compound & case & functional & remark & result \\
\hline
decomposition step of surface-bound cyclic CCH2CH2CHCHCHCH2CH to cyclic CCH2CH2CCHCH2CHCH plus adsorbed H on Ir(100) & - & RPBE//rev-vdW-DF2 & - & activation barrier relative to the adsorbed reactant 0.59 eV \\
reaction Sc(Me-amd)Cp2* → Sc(CH3NC(CH3)NCH2)Cp2* + H* on Al/Sc-terminated Al3Sc(111) precovered with 3.4 C2H5 per nm² & 2.03 nm² cell, Me-amd: N,N'-dimethylacetamidinate & RPBE//rev-vdW-DF2 & the reactant is unbound in this method, so this means little & activation barrier relative to the adsorbed reactant 1.71 eV \\
*H2O → *OH + *H on Ru(0001) predosed with fluorine to 11.8 atoms nm⁻² & supercell area of 1.02 nm² & r2SCAN+rVV10//rev-vdW-DF2 & the same calculation in rev-vdW-DF2 missed its lab check on clean surfaces' barriers; the barrier may be too high, as the path starts above the reactants' lowest state & activation barrier relative to the adsorbed reactant 2.55 eV; Ea,rev (from separately adsorbed products) 1.04 eV; transition-state energy relative to the gas-phase reactant 1.01 eV; change in transition-state energy from the clean surface, with both energies relative to the gas 0.88 eV \\
*MoO2Br2 → *MoOBr2 + *O on Mo(110) predosed with boron to 23.2 atoms nm⁻² & supercell area of 1.12 nm² & rev-vdW-DF2 & this method missed its lab check on clean surfaces' barriers; a ligand has nearly left the adsorbed molecule & activation barrier relative to the adsorbed reactant 0.30 eV \\
elementary step CCHCHCC* + * → CHCC* + CHC* on Si-terminated Mo5Si3(110) & - & rev-vdW-DF2 & this method missed its lab check & activation barrier relative to the adsorbed reactant 1.83 eV \\
breakup of Co(acac)* into adsorbed Co and adsorbed acac on Co/Si-terminated CoSi2(110) & acac: acetylacetonate & optB88-vdW//rev-vdW-DF2 & the same calculation in rev-vdW-DF2 missed its lab check; the barrier may be too low, as DFT didn't follow the whole path & activation barrier relative to the adsorbed reactant 0.59 eV \\
the reaction CHCCH(CH)O* → CHCHO* + CHC* on Rh(100) & - & RPBE//rev-vdW-DF2 & - & activation barrier relative to the adsorbed reactant 0.62 eV \\
the reaction Ni(acac)2* → Ni(acac)* + acac* on Al/Ni-terminated NiAl(110) precovered with 21.9 Ni per nm² & 1.64 nm² cell, acac: acetylacetonate & RPBE//rev-vdW-DF2 & the program warned about an electronic state; may include the slab's own magnetism; only an estimate, as no saddle converged & activation barrier relative to the adsorbed reactant 0.44 eV \\
the reaction NO* → N* + O* on Al/Cu-terminated η2-CuAl(001) (axes b < c < a) & - & RPBE//rev-vdW-DF2 & - & activation barrier relative to the adsorbed reactant 0.19 eV \\
reaction Ni(tmeda)(CH3)Cl* → Ni(tmeda)Cl* + CH3* on Al-terminated Ni2Al3(10-11) & tmeda: tetramethylethylenediamine & rev-vdW-DF2 & this method missed its lab check; a bond is so stretched that an adsorbate may be little more than its pieces & activation barrier relative to the adsorbed reactant 0.32 eV \\
reaction Al(CH3CH(CH2)CH3)(acac)* → Al(CH3CH(CH2)CH3)* + acac* on Al/Cu-terminated θ-CuAl2(101) & acac: acetylacetonate & rev-vdW-DF2 & this method missed its lab check & activation barrier relative to the adsorbed reactant 1.34 eV \\
Si2H6* → SiH3SiH2* + H* on Ru/Si-terminated CsCl-type RuSi(110) with 14.4 Si/nm² preadsorbed & supercell area of 0.97 nm² & optB88-vdW//rev-vdW-DF2 & the same calculation in rev-vdW-DF2 missed its lab check on clean surfaces' barriers & activation barrier relative to the adsorbed reactant 0.71 eV; transition-state energy relative to the gas-phase reactant 0.25 eV \\